DFT results

With DFT (PBEsol), we obtain for a 2D slab of TaSe2 a mean density of states in a window of roughly ±0.2 eV centred on EF of 0.608 states/eV per atom and a mean 2D Young's modulus of 80.79 N/m.